Simulation summary

With RPBE//rev-vdW-DF2, we obtain for the reaction CH3OH* → CH3* + OH* on Ir(111) precovered with 9.7 O per nm² (1.03 nm² cell) (remark: the barrier may be too high, as the path starts above the reactants' lowest state; the layer rearranges into a higher form than its reference, and a lower one may exist; the search may have missed a lower arrangement of the layer) an apparent activation barrier, referenced to the gas-phase reactant of 2.59 eV and a ΔEa,app (covered − clean), with gas-phase reference states of 0.35 eV. Calculations on the elementary step CH3CH2I* → C2H5* + I* on O-covered Mo(110) with 10.7 preadsorbed O atoms per nm² (surface cell area 1.12 nm²) with RPBE//rev-vdW-DF2 (remark: the layer has a lower arrangement that the search missed; the barrier may be too high, as the path starts above the reactants' lowest state; the layer rearranges into a higher form than its reference, and a lower one may exist; any barrier to entering the layer is left out) yield an apparent activation barrier, referenced to the gas-phase reactant of 0.97 eV. With optB88-vdW//rev-vdW-DF2, we obtain for the reaction Rh(EtCp)(chd)* → Rh(cyclo[C(CHCH3)CHCHCHCH])(chd)* + H* on Rh(111) precovered with 7.6 CO per nm² (1.57 nm² cell, chd: 1,3-cyclohexadiene) (remark: the same calculation in rev-vdW-DF2 missed its lab check on clean surfaces' barriers; any barrier to entering the layer is left out) an apparent activation barrier, referenced to the gas-phase reactant of -1.64 eV. Calculations on the elementary step HCOOH* ⟶ HCOO* + H* on a Ru(0001) surface precovered with 2,4-dimethylpentadienyl (C7H11) at 1.3 nm⁻² (1.59 nm² cell, dmpd: 2,4-dimethylpentadienyl) with RPBE//rev-vdW-DF2 (remark: any barrier to entering the layer is left out) yield an apparent activation barrier, referenced to the gas-phase reactant of 0.16 eV. Calculations on surface Co(CH2CHCH2)(CO)3 splitting into Co(CO)3 and CH2CHCH2, all adsorbed, on Co/Si-terminated CoSi(100) precovered with 2.6 CH2CHCH2 per nm² (surface cell area 1.56 nm²) with r2SCAN+rVV10//rev-vdW-DF2 (remark: the same calculation in rev-vdW-DF2 missed its lab check on clean surfaces' barriers; any barrier to entering the layer is left out; the slab's lower magnetic state isn't used) yield an apparent activation barrier, referenced to the gas-phase reactant of -0.61 eV.